| Compound | Space group | Method | Result |
|---|---|---|---|
| ZnGaNO | Pmc21, orthorhombic | B3PW91 | calculated minimum direct band gap 2.934 eV |
| SrPdPt2O6 | Cmmm | LDA (VWN) | electronic density of states near the Fermi level (within about 0.2 eV) 0.157 states/eV per atom |
| TiAgZn2 | Fm-3m | HSE06 | formation energy per atom -0.02 eV atom⁻¹ |
| MoPtS2Te2 | P3m1, trigonal | MVS | net magnetization 0.38 μB/atom |